Task: estimate the HSE06 result for TiMn2Se6 (P-3m1) (at 2 GPa).
Answer: calculated band gap 0.00 eV

Task: estimate the PBEsol result for Fe2Al3 (I4/mmm).
Answer: lowest optical phonon at the zone centre (negative if imaginary) 190.5 cm⁻¹

Task: estimate the MEAM (force field) result for the Ti-V-Ni compound Ti$_{2}$VNi$_{3}$ (R$\bar{3}$m) (-1% [1$\bar{1}$00] uniaxial strain).
Answer: energy relative to the unstrained cell 0.948 meV/atom and uniaxial stress, positive in tension -2.204 GPa

Task: estimate the rSCAN result for stannite copper zinc germanium sulfide (+3% [001] uniaxial strain).
Answer: calculated band gap 0.83 eV
As measured, unstrained Cu2ZnGeS4 (stannite, I-42m) has a band gap of 2.25 eV (300 K, direct).

Q: What does HSE06 give for the Sc-Pt-Cu compound Sc$_{3}$PtCu$_{2}$ (P4/mmm)?
A: The energy of formation is -0.66 eV per atom.

Task: estimate the HSE06 result for rubidium tetrafluoroaurate (P4/mmm) (remark: doubtful: it includes the strain energy of another functional's geometry).
Answer: energy of formation -1.57 eV per atom

Task: estimate the PBEsol result for NiVO$_{4}$ (nickel vanadium oxide) (P2/c) (-0.75% [010] uniaxial strain).
Answer: volume 9.1 Å³ per atom

Q: What does HISS give for the Mg-Ru-Cu compound Mg$_{2}$RuCu (P4/mmm) (biaxial ε$_{∥}$ = +2%, (110) plane)?
A: The volume is 15.2 Å³ per atom.